First-principles data

DFT-PBEsol run on trigonal CoAg4Cu3 [P3m1], (10-10) biaxial strain, ε = -1.5% finished: N(E) within ~0.2 eV of EF = 0.503 states/eV per atom, spin polarization ratio near the Fermi energy = -42.24 %, maximum local spin moment = 1.754 μB, strain energy = 3.758 meV/atom, average in-plane normal stress (+ tensile, − compressive) = -2.926 GPa